Calculated properties

crystal, space group, method, remark, formation energy referenced to the Fm-3m phases of RbCl and RbH [meV atom⁻¹]
Rb2HCl, "P4/mmm, #123", HSE06 hybrid DFT, doubtful: it includes the strain energy of another functional's geometry, 25.75